Simulation summary

When the point defect K_Al in cubic ordered Ga0.25Al0.75P (P-43m) (ordered alloy) is calculated with DFT-HSE06, the (+1/0) CTL above the VBM is 0.50 eV, the (+1/0) CTL below the CBM is 1.81 eV, the (0/-1) CTL above the VBM is 1.06 eV, the (0/-1) CTL below the CBM is 1.25 eV, the (-1/-2) CTL above the VBM is 1.47 eV and the (-1/-2) CTL below the CBM is 0.84 eV. When Co on Bi's site in rhombohedral Bi2Se3 (R-3m) is calculated with r²SCAN+rVV10 with HSE06 band edges (remark: spin-orbit coupling matters here, and is left out; less sure for a partly filled d or f shell; this method missed its lab check), the (0/-1) CTL above the VBM is 0.06 eV and the (0/-1) CTL below the CBM is 0.75 eV. We ran rev-vdW-DF2 on an adjacent Nb-on-Mo and O-on-Te substitution pair in suspended monolayer 2H-MoTe2 (remark: such values missed their lab check) and found that its (+1/0) CTL above the VBM is -0.23 eV, its (+1/0) CTL below the CBM is 1.34 eV, its charge-state transition energy E(+1/0) on the absolute vacuum scale is -5.31 eV, its (0/-1) CTL above the VBM is 0.37 eV, its (0/-1) CTL below the CBM is 0.74 eV and its charge-state transition energy E(0/-1) on the absolute vacuum scale is -4.71 eV. When the point defect Co_Hf in ordered Hf0.5Zr0.5O2 (P-1) (ordered alloy) is calculated with r²SCAN with HSE06 band edges (remark: less sure for a partly filled d or f shell; a charge may not be stable; the carriers may be the host's own; the host's gap may be too narrow; this method missed its lab check), the (-2/-3) CTL above the VBM is 5.22 eV and the (-2/-3) CTL below the CBM is 0.15 eV. When the Al adatom adsorbed above the outer Se atomic plane of free-standing monolayer Janus 2H-MoSSe is calculated with dielectric-dependent range-separated hybrid r²SCAN (remark: a charge is only barely stable; such values missed their lab check), the (0/-1) CTL above the VBM is 2.56 eV, the (0/-1) CTL below the CBM is 0.04 eV and the charge-state transition energy E(0/-1) on the absolute vacuum scale is -3.78 eV. When the point defect V_B in hexagonal boron nitride (total magnetic moment 1 μB for q = 0 and 2 μB for q = -1) is calculated with DFT-HSE06 (remark: may be a broken-symmetry spin state), the (0/-1) CTL above the VBM is 1.60 eV and the (0/-1) CTL below the CBM is 3.95 eV. When the Si_Al-Zr_Al associate in aluminium nitride (AlN) (most stable geometry for each charge state) is calculated with DD-r²SCAN (remark: the pair may not be bound; not checked against measurements), the (+2/+1) CTL above the VBM is 4.42 eV, the pressure coefficient of ε(+2/+1) − E_V is 5 meV/GPa and the pressure coefficient of the energy separation from the (+2/+1) level up to the CBM is 39 meV/GPa. We ran DD-r²SCAN on the point defect H_i in molybdenite (molybdenum(IV) sulfide) (P6_3/mmc) (total magnetic moment 0 μB for q = +1 and 1 μB for q = 0) and found that its (+1/0) CTL above the VBM is 0.85 eV and its (+1/0) CTL below the CBM is 0.52 eV. When the point defect Ag_i in cubic boron monophosphide is calculated with r²SCAN with HSE06 band edges + a hydrogenic model with r²SCAN's band mass (remark: a lower state may be missing; less sure for a partly filled d or f shell), the (+1/0) CTL above the VBM is 1.91 eV and the (+1/0) CTL below the CBM is 0.06 eV. We ran DD-RSH-CAM on the point defect Ag_Al in aluminium antimonide (AlSb) (remark: spin-orbit coupling matters here, and is left out; may be too deep; less sure for a partly filled d or f shell; a less sure level) and found that its (0/-1) CTL above the VBM is 0.44 eV and its (0/-1) CTL below the CBM is 1.35 eV. We ran HISS on the C_O-V_O associate in alpha-aluminium oxide (R-3c) (spin magnetic moments of 1 and 0 μB in charge states +1 and 0, respectively, metastable in charge state +1) (remark: this method missed its lab check) and found that its (+1/0) CTL above the VBM is 4.74 eV and its (+1/0) CTL below the CBM is 4.71 eV. When (Sn_WV_Se) pair in suspended monolayer 2H-WSe2 is calculated with DFT-HSE06 (remark: a charge is only barely stable; such values missed their lab check), the (+1/0) CTL above the VBM is 0.13 eV, the (+1/0) CTL below the CBM is 1.94 eV and the charge-state transition energy E(+1/0) on the absolute vacuum scale is -5.34 eV. We ran DD-r²SCAN on B on Si's site next to Ga on Si's site in 4H-SiC (P63mc) (in its lowest form at each charge) (remark: not checked against measurements) and found that its (0/-1) CTL above the VBM is 0.63 eV, its pressure coefficient of ε(0/-1) − E_V is -5 meV/GPa and its pressure coefficient of the energy separation from the (0/-1) level up to the CBM is 8 meV/GPa. When Ta on Si's site in Si2CN4 (Aea2) is calculated with DD-RSH-CAM (remark: spin-orbit coupling matters here, and is left out; less sure for a partly filled d or f shell; a charge may not be stable; the carriers may be the host's own; this method missed its lab check), the (-3/-4) CTL above the VBM is 7.33 eV and the (-3/-4) CTL below the CBM is 0.13 eV. When the Ge_Si-Na_i associate in α-quartz silicon dioxide (P3_221) (spin magnetic moments of 1 and 0 μB in charge states 0 and -1, respectively, metastable in charge state 0) is calculated with DD-r²SCAN (remark: it has rearranged away from the named sites; one charge is never the lowest (negative U)), the (0/-1) CTL above the VBM is 5.84 eV and the (0/-1) CTL below the CBM is 4.74 eV. We ran DFT-HSE06 on As on Se's site in free-standing monolayer 1T-SnSe2 (remark: one charge is never the lowest in HSE06 (negative U); such values missed their lab check) and found that its (0/-1) CTL above the VBM is 0.80 eV, its (0/-1) CTL below the CBM is 0.72 eV and its charge-state transition energy E(0/-1) on the absolute vacuum scale is -5.78 eV. We ran r²SCAN with HSE06 band edges on the point defect Rh_Ga in gallium(III) phosphide (GaP) (remark: less sure for a partly filled d or f shell) and found that its (+1/0) CTL above the VBM is 0.53 eV, its (+1/0) CTL below the CBM is 1.73 eV, its (0/-1) CTL above the VBM is 1.28 eV, its (0/-1) CTL below the CBM is 0.98 eV, its (-1/-2) CTL above the VBM is 1.66 eV and its (-1/-2) CTL below the CBM is 0.60 eV. We ran HISS on the Bi_Ge-O_i associate in germanium (Ge) (total magnetic moment 1 μB for q = 0 and 0 μB for q = -1) (remark: one charge is never the lowest (negative U); the pair isn't bound at some charges; this method missed its lab check) and found that its (0/-1) CTL above the VBM is 0.64 eV and its (0/-1) CTL below the CBM is 0.43 eV. When the point defect Ag_i in LiNbO3-type lithium metatantalate is calculated with G₀W₀@r²SCAN + r²SCAN relaxation energies (remark: a lower state may be missing; less sure for a partly filled d or f shell; a charge may not be stable; the host's gap is unsure; the guest may have taken a host atom's site; not converged with the cell's size; not checked against measurements), the (+2/+1) CTL above the VBM is 1.66 eV. We ran HSEsol on the La_Hf-H_i associate in tetragonal hafnium orthosilicate (HfSiO4) (I4_1/amd) (most stable geometry for each charge state) (remark: not checked against measurements) and found that its (+1/0) CTL above the VBM is 0.25 eV, its pressure coefficient of ε(+1/0) − E_V is 3 meV/GPa and its pressure coefficient of the energy separation from the (+1/0) level up to the CBM is 20 meV/GPa. We ran DFT-r2SCAN on the Mg_Ga-Mn_Ga associate in gallium(III) nitride (GaN) (most stable geometry for each charge state) (remark: not checked against measurements) and found that its (0/-1) CTL above the VBM is 1.26 eV, its pressure coefficient of ε(0/-1) − E_V is 12 meV/GPa and its pressure coefficient of the energy separation from the (0/-1) level up to the CBM is 23 meV/GPa. We ran r²SCAN+rVV10 with HSE06 band edges on Ni on Ge's site in cristobalite-like GeSe2 (I-42d) (remark: less sure for a partly filled d or f shell; this method missed its lab check) and found that its (+1/0) CTL above the VBM is 0.18 eV, its (+1/0) CTL below the CBM is 2.19 eV, its (0/-1) CTL above the VBM is 0.77 eV, its (0/-1) CTL below the CBM is 1.61 eV, its (-1/-2) CTL above the VBM is 1.54 eV and its (-1/-2) CTL below the CBM is 0.83 eV. When interstitial Ag in GaAlSb2 (P-4m2) (an ordered alloy) is calculated with DFT-HSE06 (remark: a lower state may be missing; the guest may have taken a host atom's site; spin-orbit coupling matters here, and is left out; less sure for a partly filled d or f shell; this method missed its lab check), the (+1/-1) CTL above the VBM is 0.92 eV and the (+1/-1) CTL below the CBM is 0.17 eV. We ran r²SCAN+rVV10 on r²SCAN geometries on an extra Pt atom in organosilicate glass (SiCOH) with CH2 as a quarter of its bridges (mean over the most stable site of each cell) (remark: not checked against measurements; the glass is a bond-switching model) and found that its (+2/+1) CTL above the VBM is 0.21 eV, its (+1/0) CTL above the VBM is 0.78 eV and its (0/-1) CTL above the VBM is 4.55 eV. When Sn-substitutional Re in freestanding ML 1T-SnS2 is calculated with r²SCAN+rVV10+SOC (remark: such values missed their lab check), the (+2/+1) CTL above the VBM is -0.42 eV, the (+2/+1) CTL below the CBM is 2.38 eV, the charge-state transition energy E(+2/+1) on the absolute vacuum scale is -7.53 eV, the (+1/0) CTL above the VBM is 0.21 eV, the (+1/0) CTL below the CBM is 1.75 eV and the charge-state transition energy E(+1/0) on the absolute vacuum scale is -6.90 eV. When a-Ga-Zn-O (Ga:Zn = 5:1) containing an O_i defect (site where it relaxes to a peroxide ion in the 0 charge state, with one O coordinated to Ga at 1.92 and 2.02 Å and the other to Zn at 1.99 Å and Ga at 2.05 Å) is calculated with DFT-HSE06 (remark: a learned potential made the glass; not checked against measurements, and a related check on crystals missed; one site in one model), the (0/-2) CTL above the VBM is 1.49 eV. We ran HSE06 on r²SCAN geometries on an interstitial Mo atom in normal-density a-SiO2 generated by bond switching (mean over the most stable site of each cell) (remark: not checked against measurements; the glass is a bond-switching model) and found that its (+3/+2) CTL above the VBM is 0.69 eV, its (+2/+1) CTL above the VBM is 3.20 eV and its (+1/0) CTL above the VBM is 4.64 eV. We ran HSE06 on r²SCAN geometries on an added Co atom in a-GeSe (mean over the most stable site of each cell) (remark: not checked against measurements; a learned potential made the glass; an electronic state is unsure) and found that its (+3/+2) CTL above the VBM is 0.09 eV, its (+2/0) CTL above the VBM is 0.42 eV and its (0/-1) CTL above the VBM is 0.84 eV. When the La_Ca-O_F associate in fluorite calcium difluoride (most stable geometry for each charge state) is calculated with DFT-HSE06 (remark: not checked against measurements), the (+1/0) CTL above the VBM is 3.02 eV, the pressure coefficient of ε(+1/0) − E_V is -11 meV/GPa and the pressure coefficient of the energy separation from the (+1/0) level up to the CBM is 87 meV/GPa. When an added Ni atom in a-Zn2SiO4 (mean over the most stable site of each cell) is calculated with r²SCAN+rVV10 on r²SCAN geometries (remark: not checked against measurements; a learned potential made the glass; inside a band), the (+3/+2) CTL above the VBM is -0.05 eV. When the Au_Si-B_Si associate in elemental silicon (Si) (total magnetic moment 2 μB for q = 0 and 3 μB for q = -1) is calculated with DD-r²SCAN (remark: the spin is unsure; the pair isn't bound at some charges), the (0/-1) CTL above the VBM is 0.54 eV and the (0/-1) CTL below the CBM is 0.61 eV. When an extra La atom in amorphous SiO2 of ordinary density, built by bond switching (mean over cells' lowest sites) is calculated with HSE06 on r²SCAN geometries (remark: not checked against measurements; the glass is a bond-switching model), the (+3/+2) CTL above the VBM is 3.14 eV, the (+2/+1) CTL above the VBM is 3.27 eV and the (+1/0) CTL above the VBM is 5.96 eV.